W2NbGe2Si4 (space group C2/m)
functional: PBEsol
heat of formation: -0.37 eV per atom

ZrMo2O8, sheet, +0.5% biaxial strain in its plane
functional: LDA
EA: 5.81 eV